First-principles data

Task: estimate the DD-RSH-CAM result for a Se vacancy defect (v_Se) in AgCdCuSe₄Si [I4̄].
Answer: E(0/2+) - E_VBM 0.63 eV, E_CBM - E(0/2+) 1.22 eV, E(1−/0) - E_VBM 1.82 eV and E_CBM - E(1−/0) 0.03 eV